First-principles data

Task: estimate the DFT-r2SCAN result for the CTB on (111) in gallium antimonide GaSb (F-43m, #216) (ortho-twin).
Answer: normal displacement across the fault (positive for expansion) 0.01 angstrom and change in electron potential energy across the fault in the direction of the cation face -0.008 eV